HSE06 gives TiPb9O11 (P4) a calculated electronic band gap of a single layer of 3.82 eV.

HSE06 gives SnVI4 (C2/m) a calculated electronic band gap of a single layer of 2.72 eV.